Relaxed structures from a DFT study of a Ga vacancy near the interface of SiO2 on the polar faces of GaN

They can include metastable forms and reference structures, such as a clean host or a free molecule. Learned potentials proposed many of the starting structures, and made any amorphous part.

A periodic cell (Ga157H12N150O146Si66, charge +4, net moment 1 μB), relaxed in HSE06:
531
Lattice="11.0371 11.4701 0 -11.9201 11.4701 0 0.483 -0.349 25.1699" pbc="T T T"
N 2.265 8.876 0.309
N -9.161 8.879 0.431
N -3.022 7.236 0.501
N -3.461 18.718 0.476
Ga 4.074 9.464 0.6
N -6.876 11.15 0.606
N -2.112 4.199 0.676
N 0.102 6.516 0.688
N -6.059 8.036 0.683
N 5.424 8.041 0.68
N -2.533 15.704 0.726
N 5.801 16.349 0.725
N 2.795 17.224 0.705
N -0.305 17.979 0.721
N 1.021 3.507 0.838
N 3.251 5.808 0.755
N -0.774 9.591 0.825
N -3.753 10.398 0.843
N 7.707 10.427 0.791
N 1.458 11.939 0.834
N -10.013 11.966 0.849
N -5.696 16.445 0.828
N -1.2 21.063 0.831
N -1.156 1.219 0.898
N -1.597 12.704 0.891
N 6.724 13.378 0.883
N -4.726 13.456 0.906
N 0.578 14.965 0.852
N -7.797 14.234 0.969
N 3.653 14.165 0.952
Ga -3.476 5.456 1.239
Ga 1.857 7.092 1.205
Ga -1.247 7.764 1.237
Ga 7.219 8.604 1.242
Ga -7.391 9.38 1.209
Ga -1.636 19.234 1.245
Ga -0.367 4.76 1.325
Ga -4.282 8.588 1.313
Ga -10.426 10.12 1.31
Ga 1.022 10.112 1.271
Ga -3.9 16.949 1.272
Ga 1.461 18.564 1.254
Ga -2.512 2.45 1.407
Ga 2.772 4.028 1.416
Ga 4.994 6.312 1.445
Ga -5.159 11.627 1.377
Ga -8.186 12.385 1.353
Ga -2.937 13.94 1.431
Ga 2.334 15.495 1.421
Ga -0.779 16.244 1.367
Ga 4.567 17.697 1.356
Ga 0.578 1.734 1.486
Ga -2.027 10.938 1.476
Ga 9.475 10.926 1.478
N 4.507 10.981 1.519
Ga 6.328 11.598 1.469
Ga 3.205 12.391 1.498
Ga 0.125 13.202 1.486
Ga -6.04 14.708 1.545
Ga 5.421 14.668 1.518
N -3.416 5.524 3.235
N 1.895 7.067 3.217
N -1.231 7.806 3.232
N 7.463 8.644 3.171
N -7.378 9.347 3.212
N 1.469 18.552 3.239
N -1.643 19.269 3.241
N -0.327 4.741 3.29
N -6.484 6.284 3.299
N -4.286 8.571 3.266
N -10.44 10.099 3.274
N 1.043 10.105 3.252
N -5.169 11.632 3.338
N -8.232 12.394 3.332
N -0.769 16.22 3.323
N -3.864 17.003 3.276
N 0.598 1.704 3.405
N -2.502 2.48 3.363
N 2.779 4.007 3.354
N -2.066 10.888 3.401
N 9.451 10.877 3.405
N 6.43 11.677 3.414
N 3.162 12.489 3.443
N 0.133 13.173 3.41
N -2.973 13.942 3.385
N 5.426 14.688 3.433
N 2.321 15.501 3.356
N 4.994 6.46 3.533
N -6.059 14.728 3.457
Ga -2.103 4.276 3.95
Ga 0.053 6.516 3.897
Ga -2.992 7.288 3.929
Ga -6.062 8.078 3.916
Ga -9.114 8.844 3.928
Ga -0.797 9.574 3.94
Ga 4.624 11.37 3.857
Ga 2.783 17.286 3.944
Ga -0.288 18.009 3.9
Ga -3.354 18.723 3.949
Ga -1.145 21.037 3.94
Ga -1.171 1.212 4.01
Ga 0.992 3.487 3.988
Ga -5.159 5.036 3.972
Ga 3.112 5.752 4.001
Ga -3.854 10.347 3.964
Ga 7.695 10.384 4.009
Ga -6.929 11.102 3.958
Ga -9.996 11.87 3.963
Ga 1.43 11.894 4.019
Ga -1.64 12.676 4.026
Ga -4.728 13.398 4.013
Ga 6.802 13.475 4.042
Ga -7.831 14.164 4.016
Ga 0.564 14.97 3.995
Ga -2.527 15.726 3.972
Ga 2.013 8.734 4.052
Ga 3.632 14.267 4.053
Ga -5.549 16.478 4.058
N 4.919 7.698 4.179
N 5.07 7.768 5.427
N 4.56 11.076 5.802
N 0.983 3.464 5.914
N -2.108 4.257 5.899
N -5.167 5.017 5.916
N 3.177 5.726 5.909
N 0.12 6.53 5.859
N -2.973 7.287 5.886
N -6.048 8.061 5.885
N -9.122 8.839 5.888
N 2.308 8.82 5.898
N -0.734 9.566 5.883
N -3.839 10.331 5.915
N 7.65 10.329 5.938
N -6.928 11.098 5.919
N -10.025 11.861 5.914
N 1.44 11.852 5.943
N -4.735 13.382 5.942
N 0.567 14.939 5.923
N -2.539 15.725 5.918
N 2.797 17.244 5.888
N -0.294 17.992 5.87
N -3.398 18.734 5.903
N -1.166 21.035 5.895
N -1.192 1.183 5.954
N -1.629 12.645 5.966
N 6.738 13.407 5.961
N -7.842 14.166 5.958
N 3.647 14.188 5.98
N -5.581 16.433 5.969
Ga -0.341 4.731 6.538
Ga -1.223 7.8 6.541
Ga 4.069 9.354 6.469
Ga 3.202 12.383 6.538
Ga -2.976 13.925 6.549
Ga -0.757 16.204 6.542
Ga 1.488 18.52 6.512
Ga 0.6 1.675 6.573
Ga -2.529 2.474 6.555
Ga 2.721 3.942 6.583
Ga -3.425 5.523 6.594
Ga 4.949 6.1 6.586
Ga -6.487 6.287 6.574
Ga 1.873 7.004 6.551
Ga -4.291 8.556 6.57
Ga -7.357 9.318 6.575
Ga -10.443 10.09 6.583
Ga 0.968 10.114 6.622
Ga -2.074 10.834 6.55
Ga 9.477 10.863 6.565
Ga -5.161 11.595 6.573
Ga 6.319 11.621 6.562
Ga -8.266 12.355 6.564
Ga 0.145 13.166 6.588
Ga -6.054 14.637 6.586
Ga 5.426 14.718 6.58
Ga 2.308 15.489 6.578
Ga -3.841 16.958 6.642
Ga -1.574 19.26 6.551
Ga 7.53 8.63 6.705
N 1.925 7.038 8.443
N 4.154 9.292 8.42
N 1.49 18.518 8.433
N 0.611 1.668 8.52
N 2.716 4 8.504
N -0.336 4.715 8.47
N 4.992 6.268 8.5
N -1.212 7.799 8.482
N -4.277 8.558 8.528
N 7.214 8.553 8.549
N -7.347 9.316 8.542
N -2.036 10.809 8.489
N 9.44 10.809 8.497
N -5.151 11.607 8.522
N 6.324 11.604 8.5
N -8.276 12.367 8.507
N 3.214 12.358 8.476
N 0.172 13.141 8.529
N -2.995 13.923 8.467
N 8.486 13.924 8.469
N -6.075 14.692 8.515
N 5.41 14.705 8.51
N 2.277 15.482 8.505
N -0.774 16.185 8.477
N 4.552 17.745 8.531
N -1.655 19.268 8.491
N -3.442 5.511 8.55
N 1.021 10.088 8.56
N -3.88 16.978 8.578
N 0.576 21.562 8.552
Ga 0.143 6.517 9.019
Ga -1.647 12.639 9.026
Ga 9.836 12.651 9.032
Ga -0.269 17.985 9.018
Ga -2.107 4.226 9.141
Ga 2.348 8.793 9.123
Ga -6.928 11.128 9.134
Ga 4.551 11.121 9.104
Ga -4.748 13.408 9.147
Ga 6.724 13.425 9.135
Ga -7.87 14.185 9.081
Ga 3.614 14.198 9.059
Ga 0.969 3.456 9.208
Ga 3.207 5.758 9.186
Ga -2.968 7.286 9.204
Ga -6.014 8.028 9.211
Ga 5.454 8.017 9.19
Ga -0.736 9.539 9.226
Ga -3.8 10.339 9.172
Ga 7.683 10.375 9.198
Ga -10.008 11.864 9.244
Ga 1.474 11.873 9.239
Ga 0.54 14.93 9.21
Ga -2.532 15.678 9.152
Ga 2.781 17.246 9.187
Ga -3.376 18.727 9.249
Ga 1.902 20.267 9.15
Ga -1.159 21.011 9.233
Ga -5.648 16.439 9.261
Ga 5.825 16.464 9.253
N 0.222 6.518 10.874
N -1.682 12.651 10.893
N 9.796 12.65 10.898
N 3.547 14.222 10.934
N -0.219 17.987 10.875
N -7.933 14.226 10.953
N -2.121 4.204 11.07
N 3.233 5.763 11.091
N 2.396 8.801 11.057
N -3.73 10.367 11.111
N 7.744 10.369 11.121
N -6.941 11.149 11.107
N 4.538 11.14 11.07
N -4.791 13.425 11.083
N 6.682 13.42 11.072
N -2.559 15.673 11.077
N 2.788 17.235 11.101
N 1.939 20.27 11.091
N 0.894 3.428 11.215
N -2.966 7.269 11.171
N 5.486 8.05 11.187
N -5.991 8.05 11.221
N -0.685 9.481 11.244
N 0.457 14.895 11.219
N -3.405 18.739 11.193
N -9.988 11.876 11.289
N 1.496 11.875 11.273
N -5.703 16.425 11.252
N 5.775 16.425 11.254
N -1.128 20.951 11.254
Ga -7.344 9.34 11.484
Ga 4.138 9.342 11.487
Ga -0.377 4.843 11.625
Ga -0.811 16.311 11.624
Ga 0.436 1.568 11.718
Ga -1.132 7.589 11.69
Ga -1.937 10.907 11.686
Ga 9.547 10.907 11.697
Ga -5.115 11.626 11.703
Ga 6.355 11.633 11.705
Ga 3.314 12.518 11.736
Ga -0.008 13.035 11.721
Ga -2.993 13.879 11.673
Ga 8.48 13.884 11.666
Ga -6.201 14.58 11.737
Ga 5.275 14.589 11.722
Ga -1.56 19.057 11.705
Ga 2.717 3.994 11.794
Ga -3.46 5.451 11.777
Ga 1.9 7.001 11.771
Ga -8.165 12.515 11.755
Ga 2.281 15.466 11.79
Ga -3.898 16.91 11.786
Ga 1.459 18.469 11.789
Ga -4.207 8.619 11.886
Ga 7.27 8.617 11.891
Ga 1.101 10.031 11.901
Ga 0.663 21.501 11.929
Ga 4.911 6.261 11.964
Ga 4.471 17.739 11.97
O -0.858 6.051 13.062
O -1.304 17.52 13.061
O -0.944 11.812 13.174
O 10.503 11.798 13.186
O -7.041 13.514 13.202
O 4.432 13.509 13.189
H 2.734 3.951 13.32
H 1.692 6.951 13.284
H 2.309 15.395 13.317
H 1.222 18.406 13.299
O -5.272 11.303 13.436
O 6.15 11.259 13.424
O 8.473 13.439 13.417
O -2.968 13.456 13.426
O -3.293 5.305 13.558
O 1.489 9.732 13.628
O -3.737 16.768 13.567
O -4.074 8.942 13.67
O 7.372 8.927 13.678
O -10 9.764 13.666
O 4.775 6.398 13.775
O 4.33 17.857 13.785
Si -1.88 5.575 14.257
Si -2.086 12.397 14.252
Si 9.359 12.391 14.252
Si -2.32 17.04 14.258
Si 7.039 10.344 14.402
Si -4.4 10.358 14.396
O -2.966 11.111 14.716
O 8.466 11.111 14.718
Si -6.974 13.883 14.814
Si 4.499 13.886 14.801
O 3.13 8.05 14.939
Si 2.365 9.47 14.94
O -5.88 15.098 14.885
O 5.605 15.087 14.873
O 2.683 19.524 14.937
O -1.338 4.236 14.953
Si -9.093 9.488 14.955
O -7.911 10.61 14.952
O 3.528 10.612 14.953
O -1.774 15.71 14.96
Si 3.912 6.651 15.124
Si 3.473 18.129 15.13
O 2.811 5.453 15.302
O -1.866 6.81 15.296
O -8.433 14.357 15.311
O 3.049 14.367 15.316
O 2.373 16.932 15.328
O -2.309 18.284 15.288
O -0.922 1.67 15.461
O -1.336 13.142 15.467
O 0.965 3.479 15.691
O -5.362 10.245 15.705
O 6.079 10.239 15.716
O -6.5 12.657 15.732
O 4.966 12.653 15.716
O 0.531 14.961 15.689
Si -0.602 3.19 15.937
Si 2.479 3.996 15.923
Si -1.032 14.666 15.942
Si 2.042 15.473 15.938
O -4.112 5.802 16.037
Si -6.734 11.068 15.974
Si 4.707 11.072 15.968
O -4.56 17.288 16.042
Si -5.154 15.762 16.178
Si 6.319 15.754 16.172
O 1.478 9.568 16.269
O 1.092 21.078 16.306
Si -3.417 18.393 16.447
O 4.771 6.747 16.535
O -6.698 6.764 16.534
Si -2.978 6.914 16.454
O -3.33 8.485 16.669
O 8.173 8.502 16.663
O -4.027 14.747 16.713
O 7.435 14.728 16.717
O -1.035 9.847 16.833
O -1.429 21.314 16.834
O -6.303 15.887 17.317
O 5.161 15.889 17.299
O -1.153 3.327 17.47
O 2.633 4.087 17.505
Si -2.504 9.624 17.486
Si 0.437 9.575 17.471
Si 9.021 9.628 17.473
O -7.24 10.803 17.485
O 4.176 10.833 17.478
O -1.583 14.806 17.474
O 2.176 15.544 17.524
Si 0.043 21.064 17.499
O -3.408 10.948 17.688
O 8.116 10.954 17.676
Si 5.254 5.907 17.858
O -2.383 6.441 17.88
Si 4.814 17.382 17.85
O -2.824 17.926 17.875
Si -2.678 3.177 18.052
Si -3.109 14.651 18.053
O 0.489 8.151 18.266
O 0.101 19.637 18.284
O -10.626 10.8 18.535
O 0.848 10.781 18.493
O -4.896 6.397 18.689
O 6.581 6.407 18.7
O -3.353 13.267 18.83
O 8.116 13.261 18.839
Si 2.727 4.845 18.904
O 4.044 5.798 18.92
Si 2.294 16.316 18.917
O 3.605 17.269 18.91
O -2.127 9.177 19.003
O 9.387 9.195 19.001
Si -7.059 11.296 19.014
Si 4.405 11.286 19.009
Si -3.935 11.772 18.995
Si 7.546 11.764 18.965
O -3.14 4.33 19.101
Si -3.368 5.937 19.066
O 5.958 11.7 19.11
O -3.572 15.811 19.1
Si -3.804 17.414 19.059
O 1.432 5.78 19.163
O -5.522 11.748 19.164
O 1.001 17.251 19.195
O -7.948 12.631 19.272
O 3.54 12.609 19.366
Si 0.94 7.268 19.543
Si 0.557 18.759 19.566
O 2.859 3.645 19.959
O 4.019 9.994 19.967
O -7.49 10.063 20.004
Si 0.695 11.333 20.007
O 2.461 15.119 19.977
Si -10.757 11.319 20.066
O 2.209 8.021 20.216
O 1.133 12.875 20.226
O 1.837 19.481 20.235
O 1.646 1.371 20.324
Si -2.079 10.082 20.347
Si 9.416 10.106 20.338
O 8.079 11.025 20.338
O -3.358 11.058 20.34
Si -8.807 13.563 20.284
Si 2.612 13.559 20.307
O -2.911 6.587 20.467
O -0.817 11.08 20.481
O 10.65 11.127 20.493
O -3.337 18.083 20.453
O -0.282 7.101 20.613
O -0.694 18.631 20.619
Si -8.632 9.359 20.919
Si 2.808 9.364 20.855
O -9.862 10.401 21.043
O 1.664 10.484 20.989
Si -2.155 18.846 21.247
Si -1.733 7.344 21.271
O -2.016 8.928 21.464
O -2.49 20.425 21.463
O -7.953 13.682 21.657
O 3.314 13.621 21.777
O 4.993 11.668 21.882
O -6.55 11.543 22.339
O 3.204 8.973 22.412
O -8.236 8.936 22.452
Si 4.371 12.909 22.736
O -1.818 6.756 22.819
Ga 5.991 10.587 22.777
Si -7.076 12.977 22.789
O -2.245 18.269 22.794
O 1.066 7.631 23.413
O -5.736 8.982 23.422
O 4.944 4.521 23.544
O -0.419 4.558 23.526
O 6.973 6.636 23.538
O 5.561 13.655 23.533
O 4.48 15.925 23.499
O 0.681 19.157 23.534
O -1.704 2.195 23.629
O -3.136 4.351 23.593
O 2.345 5.096 23.627
O 7.441 11.168 23.561
O -5.865 13.749 23.57
O -2.107 13.763 23.636
O -0.869 16.132 23.56
O 1.9 16.533 23.56
O 1.154 1.219 23.745
O -4.477 6.594 23.656
Si 2.183 8.72 23.669
O -3.559 15.972 23.727
O 4.318 6.952 23.766
O 8.223 8.645 23.815
O -3.127 8.687 23.832
O 5.515 9.154 23.8
O 1.512 10.191 23.844
Ga -5.86 10.723 23.769
O -1.55 10.716 23.837
O -4.124 11.271 23.825
O 0.772 12.71 23.761
O 3.866 18.382 23.79
Si 1.863 20.199 23.768
Ga 0.725 5.896 23.879
Si -2.936 7.105 23.927
O -9.803 10.233 23.88
O 9.973 10.631 23.857
O 3.43 12.14 23.887
Ga 6.153 15.444 23.932
Ga 0.351 17.404 23.919
Si -3.371 18.518 23.901
Si -1.702 3.746 24.017
O -8.194 12.544 23.956
Ga -5.312 15.481 23.982
Ga -0.578 0.898 24.089
Si 3.802 5.43 24.11
Si -5.724 7.576 24.08
Si 5.769 7.56 24.082
Ga -1.01 12.421 24.076
Si -2.113 15.295 24.076
Si 3.355 16.864 24.075
Si -3.016 10.222 24.241
Si 8.502 10.166 24.216
Si 1.908 11.707 24.235
Si -9.572 11.777 24.259
H 1.518 3.089 24.987
H -0.358 9.376 24.981
H 7.161 13.008 25.03
H 1.069 14.564 24.999
H -0.753 20.829 24.985
H -4.279 13.061 25.051
H 4.233 13.792 25.107
H -7.23 13.884 25.125
